r2SCAN gives monoclinic Co₃Sn₄ in C2/m, No. 12 a formation energy from the elements of 0.07 eV/atom. HSE06 gives Sc3AlO6 in R-3 a formation energy from the elements of -3.59 eV/atom. r2SCAN gives tetragonal BaY₂O₂ in I4/mmm, No. 139 a formation energy from the elements of -2.51 eV/atom. r2SCAN+U+rVV10 gives trigonal HfVCl₆ in P3̄1c, No. 163 a formation energy from the elements of -1.93 eV/atom.